hydroxylated m-ZrO<sub>2</sub>(-111) at a bridging OH coverage of 4.5 nm⁻², surface Zr atom (bonded to 8 O; 1.9 Å below the adsorbate-free surface's top heavy atom) beside intact adsorbed BCl3, adsorption density 0.75 nm⁻² by HSE06 ΔSCF on r2SCAN+rVV10 geometries (remark: its lab check passed, but had no case like this; a bond of the surface opens; less sure for a transition metal in a compound) -> Zr 3d5/2 core-level shift with respect to the substrate line 0.21 eV